According to TASK on r2SCAN+rVV10 geometries, a polar Pca2_1 Hf0.5Zr0.5O2(001) slab between the O faces of two RuO2(100) electrodes shorted together (8 cation planes thick, ordered alloy, rutile RuO2 strained to fit the film, abrupt single-domain model, polarization counted from cubic fluorite, with 1 O removed for each outermost cation at its top interface, polarized toward the top interface) (remark: the same calculation in HSE06 missed its lab check; an electrode reconstructed) has a Φn (P pointing away from the interface) of 4.11 eV, an electron barrier height for polarization directed toward the interface of 2.78 eV, a φBp at the interface where P points from the electrode into the film of 1.24 eV and a hole barrier height for polarization directed toward the interface of 2.58 eV. According to RPBE on r2SCAN+rVV10 geometries, a wurtzite Ga0.67Sc0.33N(0001) film sandwiched between Hf-terminated HfN(111) electrodes under short-circuit conditions (8 cation planes thick, ordered alloy with zigzag chains of the rarer cation, rock-salt HfN strained to fit the film, single domain) (remark: the same calculation in HSE06 missed its lab check; an interface reacted; sensitive to the k-mesh) has a Φn (P pointing away from the interface) of 1.24 eV, an electron barrier height for polarization directed toward the interface of 0.98 eV, a φBp at the interface where P points from the electrode into the film of 1.89 eV and a hole barrier height for polarization directed toward the interface of 2.15 eV. At the RPBE on r2SCAN+rVV10 geometries level, a shorted capacitor of polar (Pca21) Hf0.5Zr0.5O2 (111) between Rh(111) electrodes (6 cation planes thick, ordered alloy, fcc Rh strained to fit the film, abrupt single-domain model, polarization counted from cubic fluorite, with 1/2 H added for each outermost cation at its top interface, polarized toward the top interface) (remark: the same calculation in HSE06 missed its lab check) shows a Φn (P pointing away from the interface) of 1.86 eV, an electron barrier height for polarization directed toward the interface of 1.95 eV, a φBp at the interface where P points from the electrode into the film of 2.28 eV and a hole barrier height for polarization directed toward the interface of 2.19 eV. At the RPBE on r2SCAN+rVV10 geometries level, a zero-bias MIM junction of FE Hf0.5Zr0.5O2(001) (Pca2_1) with W(110) on both sides (8 cation planes thick, ordered alloy, bcc W strained to fit the film, abrupt single-domain model, polarization counted from cubic fluorite, with V in place of all the outermost cations and 1/2 O added for each outermost cation at its top interface, polarized away from the top interface) (remark: the same calculation in HSE06 missed its lab check; sensitive to spin) shows a Φn (P pointing away from the interface) of 1.82 eV, an electron barrier height for polarization directed toward the interface of 1.81 eV, a φBp at the interface where P points from the electrode into the film of 2.37 eV and a hole barrier height for polarization directed toward the interface of 2.38 eV. According to HSE06 band edges on the r2SCAN+rVV10 line-up, a shorted capacitor of tetragonal (P4mm) PbZr0.5Ti0.5O3 (001) between TiC(001) electrodes (17 cation planes thick, ending in (Zr,Ti)O2, ordered alloy, rock-salt TiC strained to fit the film, abrupt single-domain model) (remark: this method missed its lab check; the electrode is strained by up to 7.7%; carriers spilled into the film in r2SCAN+rVV10, so barriers and fields reflect a pinned band edge, not the interface) has a Φn (P pointing away from the interface) of 1.34 eV, an electron barrier height for polarization directed toward the interface of 0.07 eV, a φBp at the interface where P points from the electrode into the film of 2.21 eV and a hole barrier height for polarization directed toward the interface of 3.48 eV. At the HSE06 band edges on the r2SCAN+rVV10 line-up level, a zero-bias MIM junction of FE ZrO2(001) (Pca2_1) with Mo(110) on both sides (8 cation planes thick, bcc Mo strained to fit the film, abrupt single-domain model, polarization counted from cubic fluorite, with 1 O added for each outermost cation at its top interface, polarized toward the top interface) (remark: this method missed its lab check) shows a Φn (P pointing away from the interface) of 1.80 eV, an electron barrier height for polarization directed toward the interface of 1.82 eV, a φBp at the interface where P points from the electrode into the film of 3.75 eV and a hole barrier height for polarization directed toward the interface of 3.72 eV. At the PBEsol on r2SCAN+rVV10 geometries level, a T-phase (P4mm) BaTiO3 (001) layer between two grounded V (001) contacts (17 cation planes thick, ending in BaO, bcc V strained to fit the film, started as one domain, polarity named as it started) (remark: the same calculation in HSE06 missed its lab check; the electrode is strained by up to 5.9%; the film split into two opposed domains, so its polarization and field are only means; carriers spilled into the film in r2SCAN+rVV10, so barriers and fields reflect a pinned band edge, not the interface; rough, as the potential in the film isn't linear) shows a Φn (P pointing away from the interface) of -0.46 eV, an electron barrier height for polarization directed toward the interface of -0.48 eV, a φBp at the interface where P points from the electrode into the film of 2.21 eV and a hole barrier height for polarization directed toward the interface of 2.23 eV. According to RPBE on r2SCAN+rVV10 geometries, a shorted capacitor of polar (Pca21) Hf0.5Zr0.5O2 (001) on Ti-ended TiN(111) and under Ir(111) (8 cation planes thick, ordered alloy, rock-salt TiN and fcc Ir strained to fit the film, abrupt single-domain model, polarization counted from cubic fluorite, polarized away from the top interface) (remark: the same calculation in HSE06 missed its lab check; the top electrode is strained by up to 6.9%; the film became distorted at an interface) has a Φn (P pointing away from the interface) of 1.86 eV, an electron barrier height for polarization directed toward the interface of 0.40 eV, a φBp at the interface where P points from the electrode into the film of 2.24 eV and a hole barrier height for polarization directed toward the interface of 3.70 eV.